Simulation summary

Calculations on KLiBiNbO6 in R3, rhombohedral with DFT (PBE) (remark: doubtful: the cell and its end members may not have kept one structure) yield a mixing energy relative to Li2BiNbO6 and K2BiNbO6 in the R3 structure of 59.70 meV/atom.